Calculated properties

Ag2AuNTe4 (P-421m) by PBEsol => electronic density of states near the Fermi level (within about 0.4 eV) 0.495 states/eV per atom, highest Gamma-point phonon wavenumber of the calculated cell 368.3 1/cm
Sc2As (P-62m), neutral As vacancy (site 1 of 2), 27-atom cell by GAM => electronic density of states near the Fermi level (within about 0.4 eV) 1.146 states/eV per atom
AuBa (Pnma, orthorhombic), Zn_Au defect, 1 out of 16 by PBEsol => electronic density of states near the Fermi level (within about 0.4 eV) 0.658 states/eV per atom
Ti4CO (I41md) by LDA => electronic density of states near the Fermi level (within about 0.4 eV) 0.541 states/eV per atom
MoZrPdSe6 (Cm, monoclinic), neutral Vac_Se defect (site 5 of 6), 27 atoms per supercell by rVV10 => electronic density of states near the Fermi level (within about 0.4 eV) 0.381 states/eV per atom
Sc10Ge3Te3 (P31m, trigonal), Al_Ge defect, 1 out of 9 by PBEsol => electronic density of states near the Fermi level (within about 0.4 eV) 0.801 states/eV per atom
tetragonal NbSrO3, neutral Vac_Sr defect, 40 atoms per supercell by HSE06 => electronic density of states near the Fermi level (within about 0.4 eV) 0.206 states/eV per atom
iron tetraboride (P6_3/mmc, hexagonal), O_B defect (7-fold site), 1 out of 32 by HSE06 => electronic density of states near the Fermi level (within about 0.4 eV) 0.103 states/eV per atom, spin polarisation near the Fermi level 19.01 %